{"compound": "VAl2O5", "space_group": "Cmcm", "method": "r²SCAN+U, with HSE06's ε∞", "highest Γ-point phonon frequency including LO–TO splitting [1/cm]": 945}
{"compound": "Ti2MnZnO6", "space_group": "R3", "method": "r²SCAN+U, with HSE06's ε∞", "highest Γ-point phonon frequency including LO–TO splitting [1/cm]": 797, "maximum principal refractive index n_max": 2.31}
{"compound": "Mg4VO5", "space_group": "C2/m", "method": "r²SCAN+U, with HSE06's ε∞", "highest Γ-point phonon frequency including LO–TO splitting [1/cm]": 708, "1/ε_∞ − 1/ε_0": 0.191}
{"compound": "brownmillerite-type Fe2Sr2O5", "space_group": "Ima2", "method": "r²SCAN+U, with HSE06's ε∞", "highest Γ-point phonon frequency including LO–TO splitting [1/cm]": 715}
{"compound": "orthorhombic gadolinium scandate", "method": "r²SCAN, with HSE06's ε∞", "highest Γ-point phonon frequency including LO–TO splitting [1/cm]": 697, "birefringence in the static limit": 0.69}
{"compound": "V3Mn2O8", "space_group": "C2/m", "method": "r²SCAN+U, with HSE06's ε∞", "highest Γ-point phonon frequency including LO–TO splitting [1/cm]": 817, "maximum principal refractive index n_max": 2.48}
{"compound": "W5Li7O16", "space_group": "P1", "method": "r²SCAN+U+rVV10, with HSE06's ε∞", "highest Γ-point phonon frequency including LO–TO splitting [1/cm]": 928, "total width of the hyperbolic bands [1/cm]": 567}
{"compound": "Ni4BaO8", "space_group": "R-3m", "method": "r²SCAN+U, with HSE06's ε∞", "highest Γ-point phonon frequency including LO–TO splitting [1/cm]": 670, "maximum principal refractive index n_max": 2.67}
{"compound": "Mo2LiO4", "space_group": "Imma", "method": "r²SCAN+U, with HSE06's ε∞", "highest Γ-point phonon frequency including LO–TO splitting [1/cm]": 635}
{"compound": "MgFeVMo3O14", "space_group": "P21", "method": "r²SCAN+U, with HSE06's ε∞", "highest Γ-point phonon frequency including LO–TO splitting [1/cm]": 1051}
{"compound": "FeCa2O3Cl", "space_group": "P4/nmm", "method": "r²SCAN, with HSE06's ε∞", "highest Γ-point phonon frequency including LO–TO splitting [1/cm]": 747}
{"compound": "Gd2Zr2O7 (gadolinium zirconate)", "space_group": "Fd-3m", "method": "r²SCAN, with HSE06's ε∞", "highest Γ-point phonon frequency including LO–TO splitting [1/cm]": 769, "maximum principal refractive index n_max": 2.05}
{"compound": "Nb3Sr5O13", "space_group": "P63/m", "method": "r²SCAN, with HSE06's ε∞", "highest Γ-point phonon frequency including LO–TO splitting [1/cm]": 855}
{"compound": "Ge2VO6", "space_group": "C2/c", "method": "r²SCAN+U, with HSE06's ε∞", "highest Γ-point phonon frequency including LO–TO splitting [1/cm]": 1002, "maximum principal refractive index n_max": 1.99}
{"compound": "Li4NiFe3(PO4)4", "space_group": "Pm", "method": "r²SCAN+U, with HSE06's ε∞", "highest Γ-point phonon frequency including LO–TO splitting [1/cm]": 1171, "birefringence in the static limit": 0.133}
{"compound": "ZrGd2O5", "space_group": "C2/c", "method": "r²SCAN, with HSE06's ε∞", "highest Γ-point phonon frequency including LO–TO splitting [1/cm]": 726, "maximum principal refractive index n_max": 2.04}